Simulation summary

Formula	Symmetry	Method	Remark	Mean electron mass [m_e]
Al2GaSc2N5	R3m	r²SCAN+D3(BJ)	-	0.47
InYAg2I6	R3	DFT (LDA)	-	0.60
In2YLaS6	Pmn21	DFT-PBEsol	-	0.67
SnAlTe3	P-31m	optB86b-vdW	-	0.08
MgLiRbS2	I-4m2	DFT-PBEsol	-	0.28
InAgMg2Te4	I-42m	DFT-r2SCAN	-	0.16
NaYOS	R-3m	DFT-r2SCAN	-	0.43
ordered Cs0.5Rb0.5I	P4/mmm	SCAN+rVV10	-	0.29
NbBiSr2O6	R-3	DFT-PBEsol	-	0.51
SnCa2GeSe4	P2/m	AK13	-	0.38
SnRaLiNaSe4	I-4	r²SCAN+D3(BJ)	-	0.59
Sr4Mg2SbAs3	Cm	r²SCAN+rVV10	doubtful	0.35
SrAs2SeS3	P1	MS-PBEl	-	0.45
Ag2Zn2AlGaTe6	P1	mBJ	-	0.18
In2BaTe2Se2	C2	rev-vdW-DF2	-	0.32
Pb2Au2LiNaTe4	P2	DFT-r2SCAN	-	0.24
Pt3K2Se4	Fmmm	DFT-HSE06	-	0.55
PdBaO3	P63mc	DFT-HSE06	-	1.47
K4BrCl3	Imm2	DFT-PBEsol	-	0.50
Na2SeI4	I4/mmm	DFT-PBEsol	-	0.35
KHCl2	I4/mcm	DFT-r2SCAN	-	0.43
MgSnGe2O6	R3	DFT (LDA)	-	0.33
RuNbAs	F-43m	DFT-r2SCAN	-	0.30
Al2InScN4	R-3m	DFT-r2SCAN	-	0.53